DFT results

1. MgCdHf2Re4Fe4 (space group P1): AM05 (remark: doubtful: it includes the strain energy of another functional's geometry) energy of mixing from MgHfRe2Fe2 and CdHfRe2Fe2 in the Pm structure -1.626 meV/atom